DFT results

[r2SCAN meta-GGA] TiNbAl (P63/mmc): reflectance (450 nm) = 56 %, reflectance (550 nm) = 55 %, reflectance (633 nm) = 57 %, reflectance (650 nm) = 57 %